AgPdV₂S₄ (space group P3̄m1, no. 164) / v2-sregTM / density of electronic states g(E) within roughly 0.4 eV on either side of the Fermi level: 0.430 states/eV per atom
GaCoTaLi(110) surface (space group F4̄3m, no. 216), 4.1 Å film / r²SCAN / surface energy σ: 2.02 J/m²
WTiSi (space group Pnma, no. 62), neutral missing silicon atom (VSi), 24-atom cell / HSE / density of electronic states g(E) within roughly 0.4 eV on either side of the Fermi level: 0.394 states/eV per atom
Li2PbSnS2Se2 (space group C2), As substituting for S, 1 in 8 / MN15 (remark: doubtful) / calculated maximum gap around the Fermi energy: 2.549 eV
Ga₃Rh₂Ru (space group P4/mmm, no. 123) / PET-MAD-S 1.6 (machine-learned potential) / E_f: -0.64 eV atom⁻¹
Ru₂ScP₂ (space group I4/mmm, no. 139) / r²SCAN / E_f: -1.05 eV atom⁻¹
AlPd₂Zr₂Sb (space group I4̄2d, no. 122) / HSE (remark: doubtful) / conduction-band effective mass: 0.51 mₑ
Ni₄CaGe₆ (space group I4̄2m, no. 121) / MACE-MPA-0 (machine-learned potential) / E_f: -0.32 eV atom⁻¹
BaSi₂ (space group C2/m, no. 12), germanium-for-silicon substitution (GeSi) (site 2 of 2), 1 in 16 / HSE / substitution energy E_sub: -0.17 eV
Zn₄ZrY (space group F4̄3m, no. 216), neutral missing yttrium atom (VY), 24-atom cell / GGA-PBEsol / density of electronic states g(E) within roughly 0.4 eV on either side of the Fermi level: 0.784 states/eV per atom
InZnLa₂(110) surface (space group P4/mmm, no. 123), 13.3 Å film / rev-vdW-DF2 / workfunction: 3.30 eV
VMnRuCo (space group F-43m), W substituting for Mn, 1 in 8 / GGA-PBEsol / a-axis lattice constant: 5.836 Å / mean distance between the dopant and its 8 nearest neighbours: 2.525 Å / lattice volume change on a per-atom basis: 1.248 %